DFT results

At the transition-state theory on HSE06-D3(BJ)//r2SCAN+rVV10 level, the reaction O-HfCl3* + NH3 → O-HfCl2(NH2)* + HCl (co-reactant's ligand exchange; following O-H* + HfCl4 → O-HfCl3* + HCl; the grafted Hf is bonded to one O and one OH of the surface) on α-cristobalite SiO2(101) surface with a single-silanol density of 4.9 nm⁻² (periodic surface cell, 1.63 nm²) (remark: r2SCAN+rVV10 missed its lab check on barriers; the products lie above the transition state; the saddle may be that of another motion) shows a log10 of the rate in s⁻¹ per unoccupied site for gas-phase reactant at 1 Torr crossing the barrier at 300 °C of -1.6, a log10 of the rate in s⁻¹ per unoccupied site for gas-phase reactant at 1 Torr crossing the barrier at 400 °C of -0.8, a log10 of the rate constant in s⁻¹ from the adsorbed state at 100 °C of -8.5, a log10 of the rate constant in s⁻¹ from the adsorbed state at 200 °C of -3.7, a log10 of the rate constant in s⁻¹ from the adsorbed state at 300 °C of -0.5 and a log10 of the rate constant in s⁻¹ from the adsorbed state at 400 °C of 1.8.
According to scalar-relativistic ωB97M-V, the isolated neutral In–Au diatomic system (b = 0 trajectory on the lowest electronic state found, as a function of relative translational energy) (remark: not checked against measurements) has a distance of closest approach at 1 eV of 2.008 Å, a distance of closest approach at 3 eV of 1.923 Å, a distance of closest approach at 10 eV of 1.755 Å, a distance of closest approach at 30 eV of 1.542 Å, a distance of closest approach at 100 eV of 1.271 Å and a distance of closest approach at 300 eV of 1.013 Å.
According to ωB97M-V//ωB97X-D3(BJ), the gas-phase dissociative electron attachment e⁻ + SiCl3(NEtMe) → SiCl2(NEtMe) + Cl⁻ (remark: not checked against measurements) has a thermochemical onset at 0 K of 1.23 eV.
According to harmonic transition-state theory on rev-vdW-DF2, CHCCHC* dissociation to CCHCC* + H* at the (10-15) surface of ruthenium (remark: this method missed its lab check on barriers) has a log10 k_fwd (s⁻¹) at 200 °C of 7.0, a log10 k_fwd (s⁻¹) at 300 °C of 8.1, a log10 k_fwd (s⁻¹) at 400 °C of 9.0 and a lg(k_rev/s⁻¹) at 300 °C, site-normalised, unit coverages of 6.0.
According to transition-state theory on optB88-vdW//r2SCAN+rVV10, HfCl4 adsorbed on a full inhibitor layer of trimethoxy(propyl)silane (bound by Si(nPr)(OMe)3 + H* → SiC5H13O2* + CH4O; 2.3 per nm²), less one molecule per cell, on hydroxylated m-ZrO2(-111) surface (4.5 bridging OH/nm²) (simulation cell cross-section 1.33 nm²) (remark: not checked against measurements; with estimated vibrations) has an activation energy of non-dissociative desorption at 250 °C (Arrhenius) of 2.93 eV, a base-10 logarithm of the rate constant for desorption of the intact molecule in s⁻¹ at 150 °C of -17.6, a base-10 logarithm of the rate constant for desorption of the intact molecule in s⁻¹ at 250 °C of -10.9 and a base-10 logarithm of the rate constant for desorption of the intact molecule in s⁻¹ at 350 °C of -6.4.
According to HSE06 on r2SCAN geometries, a Ga atom (bonded to 5 O; 3.50 Å from the defect) (the lower in coupling of 2 such) at an O vacancy (charge 0; the missing O was bonded to 1 In and 2 Ga; nearest metals Ga at 1.5 Å, Ga at 1.5 Å, In at 2.3 Å, Ga at 2.7 Å and Ga at 3.5 Å) in amorphous In-Ga-Zn-O (In:Ga:Zn = 2:3:1) (remark: such values missed their lab check; a learned potential made the glass) has a ⁷¹Ga quadrupolar coupling constant C_Q of -18.5 MHz.
According to a collision-limit estimate on r2SCAN-D4//PBE0-D3(BJ), the gas-phase reaction InCpMe2 → InMe2 + Cp (remark: not checked against measurements) has a maximum possible log10 k∞ at 200 °C, k∞ in s⁻¹ of -6.7, a maximum possible log10 k∞ at 300 °C, k∞ in s⁻¹ of -2.1 and a maximum possible log10 k∞ at 400 °C, k∞ in s⁻¹ of 1.1.
At the RPBE on rescaled r2SCAN geometries level, a free-standing 1.76 nm thick (111) film of Rh (Fm-3m) (8 atomic layers, with 8 N atoms/nm² adsorbed in an ordered layer on the top face, 300 K, current along [10-1]) (remark: not checked against measurements; functionals differ widely on its moments) shows a ballistic-limit G/W of 34.7 G₀/nm, a ballistic conductance per unit area of 1.51 ×10¹⁵ S/m², a Sharvin conductance per unit area relative to the bulk value of 0.669 and a fraction of bulk conductivity at the same constant scattering time of 0.439.